DFT results

Calculations on K2BiBr6 in P21/c with r2SCAN+rVV10 yield a mass per unit volume of 4.25 g/cm3, a decomposition energy (negative if stable) of 66 meV atom⁻¹, a cohesive energy (E_coh) of 2.70 eV per atom and a DOS at the Fermi level of 0.69 per eV per atom.
Calculations on RaBiO2I in Cmcm with r2SCAN+rVV10 yield a mass per unit volume of 7.53 g/cm3, a decomposition energy (negative if stable) of -103 meV atom⁻¹ and a cohesive energy (E_coh) of 4.28 eV per atom.
Calculations on CdPb2F6 in P-62m with optB86b-vdW yield a mass per unit volume of 8.32 g/cm3 and a decomposition energy (negative if stable) of 16 meV atom⁻¹.
With r2SCAN+U, we obtain for chromium tantalate in Cmmm a mass per unit volume of 7.57 g/cm3 and a decomposition energy (negative if stable) of 24 meV atom⁻¹.
With r2SCAN+U, we obtain for FeAlP2O8 in C2 a mass per unit volume of 2.37 g/cm3 and a decomposition energy (negative if stable) of 18 meV atom⁻¹.
With r2SCAN+U, we obtain for vacancy-ordered double perovskite cesium hafnium chloride a mass per unit volume of 3.78 g/cm3 and a decomposition energy (negative if stable) of -125 meV atom⁻¹. Experiment gives Cs2HfCl6 (Fm-3m) a density of 3.9 g/cm³ (single crystal).
Calculations on Ta3Y2Si2B2 in P21/c with DFT (PBE) yield a mass per unit volume of 9.09 g/cm3, a decomposition energy (negative if stable) of 241 meV atom⁻¹, a cohesive energy (E_coh) of 6.58 eV per atom and a DOS at the Fermi level of 0.49 per eV per atom.
With DFT (r2SCAN), we obtain for BiPd2Mg3 in P4/mmm a mass per unit volume of 7.07 g/cm3, a decomposition energy (negative if stable) of 74 meV atom⁻¹, a cohesive energy (E_coh) of 3.10 eV per atom and a DOS at the Fermi level of 0.37 per eV per atom.
With DFT (r2SCAN), we obtain for NaSrAgC4 in R3m a mass per unit volume of 2.99 g/cm3, a decomposition energy (negative if stable) of 351 meV atom⁻¹ and a cohesive energy (E_coh) of 4.92 eV per atom.
With DFT (r2SCAN), we obtain for Fe4ZrHf in F-43m a mass per unit volume of 9.29 g/cm3, a decomposition energy (negative if stable) of 3 meV atom⁻¹, a cohesive energy (E_coh) of 5.34 eV per atom and a DOS at the Fermi level of 0.55 per eV per atom.
Calculations on YTeI in Pmmn with r2SCAN+rVV10 yield a mass per unit volume of 4.99 g/cm3, a decomposition energy (negative if stable) of 4 meV atom⁻¹ and a cohesive energy (E_coh) of 4.42 eV per atom.
With DFT (r2SCAN), we obtain for Ca3NF3 in Pm-3m a mass per unit volume of 2.91 g/cm3, a decomposition energy (negative if stable) of 33 meV atom⁻¹ and a cohesive energy (E_coh) of 5.03 eV per atom.
Calculations on Cr2TiHfGe2 in P-62m with DFT (r2SCAN) yield a mass per unit volume of 8.35 g/cm3, a decomposition energy (negative if stable) of 40 meV atom⁻¹, a cohesive energy (E_coh) of 4.75 eV per atom and a DOS at the Fermi level of 0.43 per eV per atom.
Calculations on SrGeN2 in I-42d with DFT (r2SCAN) yield a mass per unit volume of 5.45 g/cm3, a decomposition energy (negative if stable) of 23 meV atom⁻¹ and a cohesive energy (E_coh) of 4.52 eV per atom.
With DFT (r2SCAN), we obtain for TmPt2Sn in P63/mmc a mass per unit volume of 14.29 g/cm3, a decomposition energy (negative if stable) of -24 meV atom⁻¹ and a DOS at the Fermi level of 0.41 per eV per atom.
Calculations on AgVO3 in R32 with DFT (PBE) yield a mass per unit volume of 2.31 g/cm3, a decomposition energy (negative if stable) of 24 meV atom⁻¹ and a cohesive energy (E_coh) of 5.13 eV per atom. Measurements on AgVO3 (orthorhombic) find a density of 5200 kg/m³.